First-principles data

formula  space group  system  functional  remark  calculated Eg [eV]
MnAl2Ge  Cmcm  -  DFT-HSE06  -  0.0
BaCuAlSi2(100)  I-4m2  8.7 Å film  DFT (LDA)  -  0.0
Mg2ZnAl3Sb3Te3  Cm  -  DFT-HSE06  -  2.2
Zn2Si2Bi3P  P1  -  DFT-HSE06  -  0.4
Pb5SnSe6  Amm2  2D form, 1 layer  DFT-HSE06  -  1.7
HPbOI  C2/m  2D form, 3 layers  HISS  -  3.2
Ga4Al5InP4Sb6  Cm  -  DFT-PBEsol  doubtful: the gap is so narrow that the bands may be crossed or inverted  0.0
SrRhGa3  I4mm  (100) surface, 10.8 Å film  r²SCAN+SOC  -  0.0
NaCoF3  Pnma  (100) surface, 5.6 Å film  HSEsol  not the ground state  4.5
LaYAu4  -  (101) film, about 10 Å thick, with Pd for the outermost Au  DFT-HSE06  -  0.0
Sc2NiAl  -  (110) film, about 9 Å thick, with Mg for the outermost Al  DFT-PBEsol  -  0.0
Cs2PdBi2  Cmcm  (010) surface, 15.1 Å film  HSE12  -  1.1